We ran BEEF-vdW on rescaled rev-vdW-DF2 geometries on a layer of atomic F on the stepped Ir(211) surface (5.5 F atoms/nm²) (remark: the same calculation in rev-vdW-DF2 missed its lab check on pure metals) and found that its mean adsorption energy per F atom, F taken from gaseous HF minus ½ H2, negative if exothermic is -0.15 eV.
When a layer of atomic fluorine on the (110) surface of tungsten (fluorine coverage 10.5 nm⁻²) is calculated with r²SCAN+rVV10 on rescaled rev-vdW-DF2 geometries (remark: the same calculation in rev-vdW-DF2 missed its lab check on pure metals), the mean adsorption energy per F atom, F taken from gaseous HF minus ½ H2, negative if exothermic is -1.41 eV.
We ran BEEF-vdW on rescaled rev-vdW-DF2 geometries on the Al-terminated RuAl(100) surface covered by a layer of F atoms (fluorine coverage 5.6 nm⁻²) (remark: the same calculation in rev-vdW-DF2 missed its lab check on pure metals; has an imaginary mode, so a lower structure may lie near) and found that its mean adsorption energy per F atom, F taken from gaseous HF minus ½ H2, negative if exothermic is -1.95 eV.